* FeCo, (110) film, about 8 Å thick: GGA-PBEsol density of states N(E) averaged over approximately EF ± 0.2 eV 0.679 states/eV per atom, spin polarization near the Fermi level -56.39 %, maximum local spin moment 2.842 Bohr magnetons
* CoLiAs(100) slab [P4/nmm], 9.4 Å slab: r²SCAN density of states N(E) averaged over approximately EF ± 0.2 eV 0.613 states/eV per atom
* ordered W0.5Mo0.5GeSi [C2/m]: AM05 density of states N(E) averaged over approximately EF ± 0.2 eV 0.167 states/eV per atom
* LiRhAl2 [Fm-3m], (110) surface, 8.5 Å film: r²SCAN density of states N(E) averaged over approximately EF ± 0.2 eV 0.412 states/eV per atom